r2SCAN+rVV10 gives GaCl2F (Immm) a volume of 18.9 Å³/atom.
r2SCAN gives RbSr2AsI2 (C2/m) an energy of formation of -1.48 eV/atom.
r2SCAN predicts that BaRh2Si2 (P21/c) has a bulk modulus of 111 GPa.
r2SCAN gives MnTiO4 (Pmn21) a volume of 9.8 Å³/atom.
r2SCAN+rVV10 predicts that ZnMn2SiS5 (P21/c) has a volume of 19.3 Å³/atom.
r2SCAN predicts that beta-PtO2 (Pnnm) (no spin) has an energy of formation of -0.62 eV/atom. In the lab, PtO2 (phase not stated) shows a formation enthalpy of -134 kJ/mol (298 K).
r2SCAN+rVV10 gives Mn3Te2Cl4 (P21/c) a net moment of 0.00 μB/atom.
r2SCAN predicts that ThHf2Fe9 (R3m) has a volume of 14.8 Å³/atom.
r2SCAN+rVV10 gives Sc2TiSnO6 (P-3c1) a net moment of 0.00 μB/atom.
r2SCAN gives Ta2RuAu (P4/mmm) an energy of formation of -0.21 eV/atom.
r2SCAN+rVV10 predicts that K2SiF6 (Fm-3m) has an energy of formation of -3.46 eV/atom. Experiment gives it a formation enthalpy of -2956 kJ/mol (298 K).
PBEsol+DMFT at 600 K with a fixed double counting gives FeNiAl2 (Fm-3m) (double counting: fixed, kelvin: 600) a magnetic ions' share of the states at the poorer edge of the gap by DMFT, taken as 0 if there is no gap or a wide band sets it of 0.00 %.
r2SCAN+rVV10 gives AlVSeS3 (P1) (remark: the magnetic order is undecided) a largest atomic moment of 2.29 μB and a magnetisation of 0.02 T.
r2SCAN gives Si2CO6 (Imma) a calculated band gap of 6.33 eV.
r2SCAN predicts that zinc-blende SnGe has a shear modulus of 36 GPa and a Young's modulus of 88 GPa.
PBEsol+DMFT at 600 K with a fixed double counting, paramagnetic gives La21Fe8C12Sb7 (Fm-3m) (double counting: fixed, bands: pbesol, kelvin: 600) a paramagnet's gap by DMFT of 0.0 eV, a mass enhancement by DMFT of 1.22, an electronic heat capacity coefficient γ by DMFT, per formula unit of 74.9 mJ/(mol K²), a paramagnet's largest lasting local moment along one axis by DMFT of 0.53 μB and a largest instantaneous local moment along one axis by DMFT of 1.90 μB.
r2SCAN+U gives GaTi3O6 (Pm) a density of 4.47 g/cm³, an energy above competing phases of 41 meV/atom and a states at Fermi level of 0.12 per eV per atom.
r2SCAN gives a (100) slab of CaCeEuYBi2Au2O12 (P1) a surface energy of 0.79 J/m2.
r2SCAN+U predicts that V2SiO4 (Fddd) has an energy of formation of -2.45 eV/atom.
r2SCAN predicts that La2HfO4 (Cmce) has a volume of 16.7 Å³/atom.
r2SCAN predicts that CoPdGe (Pnma) has a shear modulus of 54 GPa and a Young's modulus of 147 GPa.
r2SCAN+rVV10 gives Al2MoTe4 (P-1) a volume of 29.6 Å³/atom.
r2SCAN predicts that CoAl3O6 (R32) has a mean linear thermal expansion at 300 K in the full quasi-harmonic approximation by r2SCAN of 5.3 10⁻⁶/K and a share of the positive part of the expansion at 300 K that modes with a negative Grüneisen parameter cancel, by r2SCAN of 0.00 %.
r2SCAN predicts that a (0001) slab of MgHfO3 (R-3) has an ionization energy of 6.05 eV.
PBEsol gives Bi2O3 (P31c) a density of 10.06 g/cm³ and an energy above competing phases of 34 meV/atom. As measured, Bi2O3 (phase not stated) has a density of 9.044 g/cm³ (from fused basic nitrate).
r2SCAN+rVV10 gives a (11-23) slab of Th3BiSb3 (R3c) a surface energy of 1.14 J/m2.
r2SCAN gives CuPN2 (I-42d) an energy of formation of -0.27 eV/atom.
PBEsol+DMFT at 600 K with a fixed double counting gives CuFe2S4 (R3m) (double counting: fixed, kelvin: 600) a magnetic ions' share of the states at the poorer edge of the gap by DMFT, taken as 0 if there is no gap or a wide band sets it of 0.00 %.
r2SCAN gives PaMn2Al2 (I4/mmm) a net moment of 0.00 μB/atom.
r2SCAN+rVV10 predicts that La2SiN2S2 (P21/c) has an energy of formation of -1.91 eV/atom.
r2SCAN+U gives NiCoIr2O6 (Pmmm) a volume of 10.5 Å³/atom.
r2SCAN gives CaTi2O4 (I4122) a shear modulus of 51 GPa and a Young's modulus of 136 GPa.